{"compound": "zinc-blende AlP", "system": "at the r²SCAN equilibrium geometry", "lab value": "refractive index = 3.03 (near the band gap wavelength)", "method": "r²SCAN with independent particles and HSE06's gap, at 589 nm", "n": 2.90, "Δn": 0.000}
{"compound": "fergusonite NbSmO4", "method": "revPBE+D3", "remark": "of the electrons alone, at long wavelengths", "n": 2.18, "Δn": 0.113}